| compound | symmetry | case | theory | formation energy per atom [eV per atom] | experiment |
|---|---|---|---|---|---|
| orthorhombic Pa2CrSi2 | Amm2 | - | r²SCAN | -0.43 | - |
| rhombohedral HfTi7MnB18 | R3m | - | r²SCAN | -0.99 | - |
| monoclinic Nb2Se | C2/m | - | r²SCAN | -0.62 | - |
| orthorhombic Be2InSi2N5 | Pna2_1 | - | r²SCAN | -1.06 | - |
| trigonal GaTiN2 | P3m1 | - | r²SCAN | -1.25 | - |
| NaBiTiReO6 | R3 | - | HSE | -1.92 | - |
| orthorhombic GeF4 (germanium tetrafluoride) | Cmce | without spin polarization | r²SCAN+rVV10 | -2.56 | - |
| triclinic Ba3ZnP3 | P1 | without spin polarization | r²SCAN | -1.03 | - |
| orthorhombic ZnNi3S4 | Pca2_1 | - | r²SCAN+rVV10 | -0.56 | - |
| monoclinic WOI2 | C2/m | - | r²SCAN+rVV10 | -0.87 | - |
| triclinic Ag2AlBO4 | P-1 | - | r²SCAN | -1.86 | - |
| monoclinic Au4ZrO4 | C2 | - | r²SCAN | -1.20 | - |
| orthorhombic SrY2Te4 | Pnma | - | r²SCAN+rVV10 | -1.79 | - |
| rhombohedral ZnSc2CrO6 | R3 | - | r²SCAN+U | -2.85 | - |
| rhombohedral MgSi3S2 | R-3m | - | r²SCAN | -0.74 | - |
| tetragonal SrNbO2 | I4/mmm | - | r²SCAN | -2.51 | - |
| monoclinic Mg3Ta2N4 | C2/m | - | r²SCAN | -1.16 | - |
| tetragonal LiTa12O12 | P4/mmm | - | r²SCAN | -2.07 | - |
| Ti2VSiP5 | P3m1 | - | r²SCAN+rVV10 | -0.71 | - |
| triclinic BaSn2AsN | P-1 | - | r²SCAN | -0.45 | - |
| tetragonal AgCu2AsO4 | I-42m | - | r²SCAN+rVV10 | -0.77 | - |
| orthorhombic Ti3Nb2Mn5 | Cmcm | - | r²SCAN | -0.08 | - |
| orthorhombic Sr2TaP2 | Ibam | - | r²SCAN | -0.92 | - |
| rhombohedral FeRhO3 | R3m | - | r²SCAN+U | -1.31 | - |
| monoclinic HfRuTaO7 | P2/c | - | r²SCAN+rVV10 | -2.59 | - |
| tetragonal RaMn2N2 | I4/m | - | r²SCAN | -0.50 | - |
| Hg2ZnSe2Br2 | C2 | - | r²SCAN | -0.57 | - |
| monoclinic NbCrP3 | C2/m | - | r²SCAN+rVV10 | -0.64 | - |
| tetragonal W2B (ditungsten boride) | I4/mcm | - | r²SCAN | -0.27 | formation enthalpy = -87 kJ/mol (single crystal) |
| rhombohedral BeTa2O6 | R32 | - | r²SCAN | -2.98 | - |
| hexagonal RhZn3Sb3 | P6_3/mmc | - | r²SCAN+rVV10 | -0.12 | - |
| monoclinic BiV3O6 | Cc | - | r²SCAN+U+rVV10 | -2.19 | - |